Computed values

Ti₂Zr₃Sb₃ (No. 193), Nb_Ti, sublattice concentration 1/8 by HSE06 hybrid DFT (remark: doubtful: it includes the strain energy of another functional's geometry) → substitution energy 0.38 eV